We ran GGA-PBEsol on Li_Ga (5-fold site) in Au4 Ga3 La2 Zn1 [P-4m2] (1 of 12 replaced) and found that its density of states within about 0.4 eV of the Fermi energy is 0.582 states/eV per atom.

We ran r²SCAN on Si_C in C1 Hf2 Zn1 [P63/mmc] (1 of 8 replaced) and found that its density of states within about 0.4 eV of the Fermi energy is 0.539 states/eV per atom.

When Nb2 Ni6 Ta5 [R-3m] is calculated with HISS, the density of states within about 0.4 eV of the Fermi energy is 0.668 states/eV per atom.

When In1 Ni2 Sn3 [Pn-3m] is calculated with HSE, the density of states within about 0.4 eV of the Fermi energy is 0.268 states/eV per atom and the frequency of the highest optical mode at Γ in the computed cell is 192.8 cm⁻¹.

When neutral V_Al in Al1 B8 Mg3 [P6/mmm] (calculated in a cell of 48 atoms) is calculated with DFT-LDA, the density of states within about 0.4 eV of the Fermi energy is 0.223 states/eV per atom.

When VW [Pm-3m] is calculated with HSE, the density of states within about 0.4 eV of the Fermi energy is 0.751 states/eV per atom.

We ran HSE on neutral V_In in In1 Ir7 [Fm-3m] (calculated in a cell of 32 atoms) (remark: doubtful) and found that its density of states within about 0.4 eV of the Fermi energy is 0.564 states/eV per atom.

We ran r²SCAN on In_Bi in Bi1 Co1 La3 [R-3m] (1 of 7 replaced) and found that its density of states within about 0.4 eV of the Fermi energy is 0.838 states/eV per atom.

When Al_Zr in AlB2-type zirconium boride [P6/mmm] (1 of 8 replaced) is calculated with DFT-LDA, the density of states within about 0.4 eV of the Fermi energy is 0.104 states/eV per atom.

We ran r²SCAN on Mn1 Nb1 Pd14 [P4/mmm] and found that its density of states within about 0.4 eV of the Fermi energy is 0.929 states/eV per atom, its spin polarization around the Fermi energy is -6.11 % and its maximum spin magnetic moment on a single atom is 4.257 μB.

When Ce_La in Ca1 Cu3 La2 [P4/mmm] (1 of 8 replaced) is calculated with r²SCAN, the density of states within about 0.4 eV of the Fermi energy is 0.993 states/eV per atom.

We ran mBEEF on Fe1 Mn1 Ni2 [P4/mmm] and found that its density of states within about 0.4 eV of the Fermi energy is 0.817 states/eV per atom, its spin polarization around the Fermi energy is -40.78 % and its maximum spin magnetic moment on a single atom is 3.472 μB.

We ran GGA-PBEsol on Si_Al in Ag5 Al1 [Cm] (1 of 6 replaced) and found that its density of states within about 0.4 eV of the Fermi energy is 0.262 states/eV per atom.

When S_Cl (site 1 of 2) in Ag1 Cl6 Cs2 Pb1 [I4/m] (1 of 18 replaced) is calculated with optPBE-vdW, the density of states within about 0.4 eV of the Fermi energy is 0.300 states/eV per atom.

When Co_Pd in Ca1 Ga4 Ni1 Pd2 [R-3m] (1 of 8 replaced) is calculated with r²SCAN, the density of states within about 0.4 eV of the Fermi energy is 0.402 states/eV per atom.

When Au_Ti in Al1 C1 Ti3 [C2/m] (1 of 21 replaced) is calculated with HSE, the density of states within about 0.4 eV of the Fermi energy is 0.450 states/eV per atom.

We ran HSE03 on Hf_Zr in Al1 Pd9 Zr2 [P4/mmm] (1 of 4 replaced) and found that its density of states within about 0.4 eV of the Fermi energy is 0.189 states/eV per atom.

We ran r²SCAN on InGa5N4As2 [Cm] and found that its density of states within about 0.4 eV of the Fermi energy is 0.044 states/eV per atom.

We ran MS-PBEl on Pt1 Sn2 [P21/c] and found that its density of states within about 0.4 eV of the Fermi energy is 0.411 states/eV per atom.

When neutral V_In in Au2 In1 Zr3 [P4/mmm] (calculated in a cell of 24 atoms) is calculated with WC, the density of states within about 0.4 eV of the Fermi energy is 1.030 states/eV per atom.

We ran DFT-LDA on Si_Sn (site 1 of 2) in Ge1 Sn1 [P-4m2] (1 of 16 replaced) and found that its density of states within about 0.4 eV of the Fermi energy is 0.096 states/eV per atom.

We ran GGA-PBEsol on neutral V_Co (site 2 of 4) in Co8 Cu1 Hf3 [R3m] (calculated in a cell of 36 atoms) and found that its density of states within about 0.4 eV of the Fermi energy is 1.221 states/eV per atom, its spin polarization around the Fermi energy is -34.06 %, its net μ_spin per cell is 15.85 μB and its maximum spin magnetic moment on a single atom is 0.960 μB.

We ran DFT-LDA on neutral H_i in As3 B1 Ga3 N1 [P1] (calculated in a cell of 32 atoms) and found that its density of states within about 0.4 eV of the Fermi energy is 0.117 states/eV per atom.

When Cr_Mo in Mo2 Ni1 Ti3 [P4/mmm] (1 of 8 replaced) is calculated with HSE, the density of states within about 0.4 eV of the Fermi energy is 0.751 states/eV per atom, the spin polarization around the Fermi energy is -0.19 %, the net μ_spin per cell is 2.392 μB and the maximum spin magnetic moment on a single atom is 3.307 μB.

We ran HSE on vanadium substituting for Hf in Hf6 O1 [R-3] (1 of 24 replaced) and found that its density of states within about 0.4 eV of the Fermi energy is 0.411 states/eV per atom.

We ran r2SCAN+SOC on RuO2 (ruthenia) [Pa-3] and found that its density of states within about 0.4 eV of the Fermi energy is 0.512 states/eV per atom.

We ran GGA-PBEsol on Fe1 Na6 S4 [P63mc] and found that its density of states within about 0.4 eV of the Fermi energy is 0.300 states/eV per atom, its spin polarization around the Fermi energy is -99.71 % and its maximum spin magnetic moment on a single atom is 3.114 μB.

We ran r²SCAN on P_Ge (next to 2 Ge and 2 Sn) in C2 Ge5 Sn3 [Imm2] (1 of 25 replaced) and found that its density of states within about 0.4 eV of the Fermi energy is 0.176 states/eV per atom.

When V2Ru4GaSi [P42/mmc] is calculated with optB88-vdW, the density of states within about 0.4 eV of the Fermi energy is 0.726 states/eV per atom, the spin polarization around the Fermi energy is 5.41 % and the maximum spin magnetic moment on a single atom is 0.143 μB.

When Al_Ge (4-fold site) in a sheet of Ge2 Te3 (Al doping level: 25%) is calculated with GGA-PBEsol, the density of states within about 0.4 eV of the Fermi energy is 0.498 states/eV per atom.

When ScSnO2 [R-3m] is calculated with r2SCAN+rVV10, the density of states within about 0.4 eV of the Fermi energy is 0.119 states/eV per atom.

When Y_Ti in C15 TiCo2 (1 of 8 replaced) is calculated with SOGGA, the density of states within about 0.4 eV of the Fermi energy is 1.349 states/eV per atom.